Computed values

DFT-PBE gives the (100) surface of BaRu4B4 (P42/n) a γ_surf of 1.59 J/m2.
RPBE predicts that the (111) surface of MgIr2B2 (Fddd) has a RPBE dissociative adsorption energy of CH4 (adjacent fragments) of 0.30 eV.
DFT-HSE06 predicts that Bi1 I4 La3 O4 (P4mm, No. 99) has a calculated Eg of 3.45 eV.
r2SCAN+rVV10 gives K3Au3As2 (P-3m1) a net magnetic moment μ of 0.00 Bohr magnetons per atom.
DFT-PBE gives the (111) face of C15 Laves phase BaPd2 a γ_surf of 0.72 J/m2.
RPBE predicts that the (001) surface of LiMgHfPd (P4/nmm) has a DFT-RPBE adsorption energy E_ads of N of -0.70 eV.
VASP (PBEsol with hybrid band edges) gives WS2 with Nb impurities at 10^17.3 cm⁻³, grown at 900 °C under conditions corresponding to 0 on a scale from anion-poor (0) to anion-rich (1) (remark: an upper limit) a log₁₀ of the concentration of compensating charges in cm⁻³ of 12.
DFT-r2SCAN gives La2 Lu1 O6 Sc1 (R3, No. 146) an E_f of -3.70 eV atom⁻¹.
VASP (PBEsol with hybrid band edges) gives InP, doped with 10^17.1 cm⁻³ Mg, grown at 475 °C with anion share 0.7 a log10 of the free hole concentration p in cm⁻³ of 16.16, a thermal ionisation energy of the acceptor of 0.0331 eV, a log₁₀ of the concentration of compensating charges in cm⁻³ of 16.79 and a supersaturation expressed as a chemical potential difference of 0.0923 eV.
VASP (PBEsol with hybrid band edges) predicts that the 4H polytype of SiC containing 10^20.08 Al dopant atoms/cm³ after growth at 1700 °C in a 10^−1 bar hydrogen ambient with anion share 1 (remark: hydrogen from H2 or its compound with the anion, whichever gives it the lower chemical potential) has a log10 of the free hole concentration p in cm⁻³ of 17.52, a log₁₀ of the concentration of compensating charges in cm⁻³ of 18 and a supersaturation expressed as a chemical potential difference of 0.277 eV.
VASP (PBE, half hole) gives H2N–Si–Si–CN dimers at +1.5% strain a Si(2p) core-electron binding energy shift at the right atom of 0.60 eV.
DFT-HSE06 gives K1 P3 Zn4 (R-3m, No. 166) a calculated Eg of 1.16 eV.
DFT-r2SCAN gives the (11-23) face of Chevrel-phase TlMo6S8 a γ_surf of 0.44 J/m2.
DFT-PBEsol predicts that B2 Ca1 Ru3 (P6/mmm, No. 191) has a net magnetic moment μ of 0.00 Bohr magnetons per atom.
DFT-HSE06 gives lanthanum oxyselenide (La2O2Se) (P-3m1, No. 164) a calculated Eg of 3.38 eV.
r2SCAN+rVV10 predicts that Bi1 Cl4 F1 Rb2 (Cmcm, No. 63) has an E_f of -2.02 eV atom⁻¹.
VASP (PBEsol) predicts that WSe2 with Nb impurities at 10^20.65 cm⁻³, grown at 1100 °C under conditions corresponding to 0.5 on a scale from anion-poor (0) to anion-rich (1) has a log10 of the free hole concentration p in cm⁻³ of 20.65, a thermal ionisation energy of the acceptor of 0.0789 eV, a log₁₀ solid solubility (cm⁻³) of 21.23 and a supersaturation expressed as a chemical potential difference of -0.415 eV.
DFT-HSE06 gives Hg1 P2 S6 Sr1 (P312, No. 149) a calculated Eg of 2.43 eV.
DFT-r2SCAN predicts that BaEuO2 (P4/nmm) (remark: the magnetic order is undecided) has a largest atomic magnetic moment of 6.62 μB, a magnetisation μ0M of 0.00 T, a magnitude of the spin polarisation P at the Fermi energy of 0.0 % and a FM stabilisation energy against the most favourable competing order of -2 meV per magnetic atom.
DFT-r2SCAN predicts that Y2Ru2SnC (Immm) has a net magnetic moment μ of 0.00 Bohr magnetons per atom.
DD-r2SCANH with spin-orbit coupling gives Br2 La1 O2 Y1 (P4mm, No. 99) a calculated Eg of 6.43 eV.
VASP (PBEsol) predicts that Mg-doped GaP (1×10¹⁶ cm⁻³) under +0.6% strain has an E_bind of 42.7 meV, a ⟨r²⟩^(1/2) of 2.61 nm and a freeze-out temp. of 108 K.
DFT-HSE06 predicts that FeOCl-type titanium nitride bromide has a calculated Eg of 1.60 eV.
DFT-r2SCAN gives Mg1 N2 Nb1 (R-3m, No. 166) a density of 5.78 g/cm³, a cohesion energy of 5.65 eV atom⁻¹ and a density of states at the Fermi level of 0.30 per eV per atom.
In experiments on GeO2 (amorphous), the refractive index is 1.6 (glass). In experiments on GeO2 (hexagonal, P3121), the size of the birefringence is 0.04. PBEsol, on the structure from r2SCAN, of the electrons alone, at long wavelengths gives α-PbO2-type GeO2 (Pbcn) a n_PBEsol of 2.123 and a Δn (PBEsol) of 0.041.
DFT-PBE gives the (331) face of Rh1 Si2 (Fm-3m, No. 225) a γ_surf of 1.21 J/m2.
VASP (PBEsol) predicts that GaSb doped to 10^16.1 cm⁻³ with zinc, grown at 500 °C in 10^−1 bar of hydrogen with the anion chemical potential a fraction 0.2 of the way from the anion-poor to the anion-rich limit, and subsequently annealed at 400 °C has a log10 of the free hole concentration p in cm⁻³ of 19.46, a thermal ionisation energy of the acceptor of 0.0105 eV, a log₁₀ solid solubility (cm⁻³) of 20.46 and a supersaturation expressed as a chemical potential difference of -0.970 eV.
DFT-r2SCAN gives H|Ge5Si1|Cl at −1% strain with 5×10¹² holes per cm² a Stark shift of the band gap of -1 meV, an applied gate voltage of -0.0869 V and a capacitance-equivalent oxide thickness of 1.90 nm.
a learned potential (on structures that it relaxed and DFT didn't) predicts that α-molybdenum disilicide (I4/mmm, No. 139) (ion: H, by: interstitial, directions: 1) has an activation energy for interstitial hydrogen hopping from a machine-learning force field of 0.35 eV.
r2SCAN+rVV10 predicts that the (0001) surface of Bi2Pd2Pt7Te6 (R3m) has a γ_surf of 0.56 J/m2.
LDA against the same mixture predicts that Al1 C2 Li1 O6 (R-3, No. 148) (compare: mixture) has a ΔE_LDA vs. competing-phase mixture of -115 meV per atom.
DFT-PBEsol predicts that Cu2 La1 P2 (I4/mmm, No. 139) has a volume per atom of 16.4 Å^3/atom.